DFT results

Formula	Case	Method	Remark	Average bond angle at anions shared by neighboring octahedra [degrees]	Largest cell-angle deviation Δθ_max from 90° [degrees]
SrTiO3 (perovskite, 8 f.u. cell, 3 Ca in place of Sr)	one quasi-random cell, stress-free, space group Pm, pseudocubic axes a ≤ b ≤ c	DFT-PBEsol	not checked against measurements; the perovskite cell's tilts and polarity may come from its cation order	162.4	0.1